Simulation summary

DFT-HSE06 gives ordered Mg0.5Cd0.5S in #166 a theoretical band gap of 2.26 eV.